Calculated properties

Task: estimate the rev-vdW-DF2 result for AlCl3 adsorbed on Mo(110) (remark: some starts fell apart, so it may be short-lived).
Answer: d_min(Al–Mo), adsorbate Al to surface Mo 2.67 Å, d_min(Cl–Mo), adsorbate Cl to surface Mo 2.73 Å and largest Al-Cl bond length inside the adsorbate 2.21 Å

Q: What does vdW-DF2 give for AlMe2Cl adsorbed on bare β-Mo2N(001) (coverage 0.69 per nm², intact) (remark: the surface is metastable, as it has a lower form)?
A: The d_min(Al_ads-Mo_surf) is 2.83 Å.